formula	symmetry	case	theory	remark	result
wurtzite gallium nitride	-	complex formed by a Sc-on-Ga substitution and a P-on-N substitution, total magnetic moment 1 μB for q = +1 and 0 μB for q = 0	r2SCAN	the pair isn't bound at some charges; one charge would lose its carrier to a band; such barriers missed their lab check, and real ones can be far lower	classical thermal barrier for hole capture from the 1D configuration-coordinate model, starting charge state 0 0.08 eV
β-gallium oxide	-	Zn-on-Ga substitution, Ga site in a shell of 4 O, mean radius 1.84 Å, charge states +1 and 0 with net moments of 2 μB and 1 μB respectively, the 0 state being metastable	HSE06	the carrier changes its orbital on the way; from an extrapolated curve; such barriers missed their lab check, and real ones can be far lower	classical activation energy for electron capture at charge +1, from the CC diagram 0.87 eV; Marcus barrier for conduction-band electron capture by the +1 charge state 1.19 eV
periclase (magnesium oxide)	-	Au-on-Mg substitution, total magnetic moment 1 μB for q = +2 and 2 μB for q = +1	r2SCAN	the spin is unsure; the carrier changes its orbital on the way; from an extrapolated curve; such barriers missed their lab check, and real ones can be far lower	classical thermal barrier for hole capture from the 1D configuration-coordinate model, starting charge state +1 0.07 eV
cubic boron nitride	F-43m, no. 216	Co-on-B substitution, total magnetic moment 2 μB for q = 0 and 3 μB for q = -1	HISS	from an extrapolated curve; such barriers missed their lab check, and real ones can be far lower	classical thermal barrier for hole capture from the 1D configuration-coordinate model, starting charge state -1 1.49 eV
monoclinic IGZO	P2/m, no. 10	complex formed by a Sn-on-In substitution and a Li-on-Zn substitution, ordered cation arrangement, at the In site with 6 O nearest neighbours, mean distance 2.19 Å, net magnetization 1 μB in charge state +1 and 0 μB in charge state 0, metastable structure in charge state +1	DD-r2SCAN	the pair isn't bound at some charges; such barriers missed their lab check, and real ones can be far lower	classical activation energy for electron capture at charge +1, from the CC diagram 0.65 eV
monoclinic zirconia	-	C-on-O substitution, O site in a shell of 3 Zr, mean radius 2.09 Å, charge states +5 and +4 with net moments of 1 μB and 0 μB respectively, the +4 state being metastable	HISS	it has rearranged away from the named sites; one charge is never the lowest (negative U); such barriers missed their lab check, and real ones can be far lower	classical activation energy for electron capture at charge +5, from the CC diagram 0.29 eV; Marcus barrier for conduction-band electron capture by the +5 charge state 0.14 eV
zinc-blende InP	F-43m	Mn on In's site, net spin 4 μB at charge 0 and 5 μB at charge -1	HISS	from an extrapolated curve; such barriers missed their lab check, and real ones can be far lower	classical thermal barrier for hole capture from the 1D configuration-coordinate model, starting charge state -1 0.03 eV; Marcus barrier for hole capture in charge state -1 0.02 eV
zincblende Si0.5Ge0.5	F-43m, no. 216	Au-on-Si substitution, ordered alloy, total magnetic moment 0 μB for q = -1 and 1 μB for q = -2	HISS	the spin is unsure; the same atoms are lower as another defect; such barriers missed their lab check, and real ones can be far lower	classical activation energy for electron capture at charge -1, from the CC diagram 0.03 eV; Marcus barrier for conduction-band electron capture by the -1 charge state 0.03 eV; Marcus barrier for hole capture in charge state -2 2.22 eV
monoclinic HfO2	P21/c	Ca on Hf's site next to interstitial H, net spin 1 μB at charge +2 and 0 μB at charge +1	r2SCAN	the same atoms are lower as another defect; one charge would lose its carrier to a band; the host also self-traps holes; from an extrapolated curve; such barriers missed their lab check, and real ones can be far lower	classical thermal barrier for hole capture from the 1D configuration-coordinate model, starting charge state +1 0.28 eV; Marcus barrier for hole capture in charge state +1 0.29 eV
zinc-blende ZnS	F-43m	Ge on Zn's site, net spin 1 μB at charge +1 and 0 μB at charge 0	HSE06	from an extrapolated curve; such barriers missed their lab check, and real ones can be far lower	classical activation energy for electron capture at charge +1, from the CC diagram 0.41 eV
cubic yttrium oxide	Ia-3, no. 206	Y-site vacancy, 6-coordinate Y site, mean Y–O bond length 2.28 Å, spin-only moments 1 μB (charge 0) and 0 μB (charge -1)	HSE06	one charge is never the lowest (negative U); the host also self-traps holes; from an extrapolated curve; such barriers missed their lab check, and real ones can be far lower	classical thermal barrier for hole capture from the 1D configuration-coordinate model, starting charge state -1 0.07 eV
bixbyite In2O3	Ia-3	F on O's site next to a vacancy of In, on the In site with 6 O neighbours at a mean 2.19 Å, net spin 2 μB at charge +2 and 1 μB at charge +1	HISS	the same atoms are lower as another defect; the host also self-traps holes; such barriers missed their lab check, and real ones can be far lower	classical thermal barrier for hole capture from the 1D configuration-coordinate model, starting charge state +1 0.00 eV; Marcus barrier for hole capture in charge state +1 0.00 eV